orthorhombic Ti2FePtSb2 in Fdd2, point defect Si_{Sb}, 1 out of 8 by vdW-DF-C09 (remark: doubtful: the moment doesn't fit the electron count, so bands are partly filled on this k-mesh) => net magnetic moment of the simulation cell (spin only) 0.869 μB, maximum spin magnetic moment on a single atom 0.469 μB
rhombohedral hafnium indium carbide (Hf2InC) in R3m, point defect Nb_{Hf} (site 1 of 2), 1 out of 14 by DFT-HSE06 (remark: doubtful: it includes the strain energy of another functional's geometry) => substitution energy E_sub 0.53 eV
trigonal ordered Mg0.25Hg0.125Zn0.625S in P3m1, point defect v_{S}⁰ (site 2 of 8), 64 atoms per supercell, pure elements as reference by DFT-HSE06 (remark: doubtful: it includes the strain energy of another functional's geometry) => E_f 2.36 eV
tetragonal Cs2MgMnF6 in P4/mmm by SevenNet-0+D3(BJ) (machine-learned potential) => V/N 15.9 Å^3/atom
tetragonal sodium tungstate (Na2WO4) in I41/amd, point defect Nb_{W}, 1 out of 4 by DFT-PBEsol => computed maximum bandgap in the neighbourhood of the Fermi energy 4.770 eV, computed ε(lowest unoccupied) − ε(highest occupied) 0.000 eV
orthorhombic Ti3MoSi4 in Cmc21 by WC (remark: doubtful: it includes the strain energy of another functional's geometry) => formation energy from the elements -0.70 eV per atom
C40 VSi2 in P6222, (11-20) surface, 5.3 Å film by DFT-r2SCAN => mean NN distance 2.446 Å, separation of the film's two opposite outermost atomic planes 4.403 Å, closest atom–atom distance 2.395 Å
monoclinic ordered Na0.5Li0.5RuO3 in C2 by DFT-r2SCAN => formation energy from the elements -1.35 eV per atom
monoclinic Cs2SrZn2S4(010) surface in C2/m, 6.1 Å slab by r2SCAN+D3(BJ)-ATM => computed VBM–CBM gap 1.35 eV
monoclinic LaMn4Al8 in C2/m, point defect Pb_{Al} (10-fold site), 1 out of 16 by DFT-HSE06 (remark: not the ground state) => D(E) averaged from about 0.4 eV below to about 0.4 eV above EF 0.345 states/eV per atom, spin polarization near EF -31.60 %, net magnetic moment of the simulation cell (spin only) 28.85 μB, maximum spin magnetic moment on a single atom 3.977 μB
cubic NbCo4Ni in F-43m, point defect Ta_{Nb}, 1 out of 4 by DFT-HSE06 (remark: doubtful: it includes the strain energy of another functional's geometry) => substitution energy E_sub -0.19 eV
monoclinic Tl2Cu2HfSe4(010) surface in C2/m, 5.8 Å slab by HISS+SOC => VBM depth below vacuum 5.20 eV
tetragonal HfCoGe in P4/nmm, point defect v_{Co}⁰, 24 atoms per supercell, pure elements as reference by TPSS (remark: doubtful: it includes the strain energy of another functional's geometry) => E_f 1.52 eV
zinc-blende boron phosphide, point defect Cl_{P}, 1 out of 27 by SevenNet-l3i5 (machine-learned potential) => substitution energy E_sub 2.00 eV
orthorhombic ordered In0.4Ga0.6As0.2Sb0.8(010) surface in Imm2, 8.8 Å slab by DFT-PBEsol => computed min. direct gap 0.258 eV
FeRh2Pt in I-4m2, (100) surface, 5.7 Å film by DFT-r2SCAN => mean NN distance 2.627 Å, separation of the film's two opposite outermost atomic planes 3.765 Å, closest atom–atom distance 2.587 Å
cubic CrNi7 in Fm-3m, point defect C_{i}⁰, periodic cell with 32 atoms by DFT-r2SCAN => D(E) averaged from about 0.4 eV below to about 0.4 eV above EF 1.140 states/eV per atom, spin polarization near EF -26.23 %, net magnetic moment of the simulation cell (spin only) 26.76 μB, maximum spin magnetic moment on a single atom 2.708 μB
trigonal LaSc3Al8 in P3m1, point defect v_{Sc}⁰ (next to 12 Al, 1 La and 3 Sc), 36 atoms per supercell, pure elements as reference by PET-OMAD-S (machine-learned potential) => E_f 2.56 eV
hexagonal Hf4C2SbTe in P-6m2, point defect N_{C}, 1 out of 8 by HISS => D(E) averaged from about 0.4 eV below to about 0.4 eV above EF 0.227 states/eV per atom
hexagonal Ti3In3Al2(10-10) surface in P-62m, 12.8 Å slab by HSE12s => D(E) averaged from about 0.2 eV below to about 0.2 eV above EF 0.438 states/eV per atom
monoclinic Cu2HfS3(100) surface in P21/m, 6.0 Å slab by r2SCAN+D3(BJ)-ATM => VBM depth below vacuum 4.98 eV
tetragonal MnAgIn2Se4 in I-42m, point defect P_{Se}, 1 out of 16 by DFT-r2SCAN => substitution energy E_sub 0.17 eV
monoclinic CsZnInP2(010) surface in C2/m, 4.2 Å slab by DFT (LDA) => VBM depth below vacuum 3.98 eV
cubic Cs2TlRuF6(110) surface in Fm-3m, 9.8 Å slab by DFT-r2SCAN => electron affinity (EA) 3.69 eV